Computed values

compound; symmetry; case; method; result
FeCoAu4; Pm; -; PBEsol; total magnetic moment per atom 0.80 μB/atom
MgScZr2; -; (110) film, about 9 Å thick, with Cd for the outermost Mg; HSE06; computed Eg 0.00 eV
Co2Pt (100) surface; C2/m; 15.4 Å film; PET-OMat-S (machine-learned potential); surface formation energy 2.18 J/m²
WRh3 (10-11) surface; P63/mmc; 15.9 Å film; PBEsol; workfunction 4.69 eV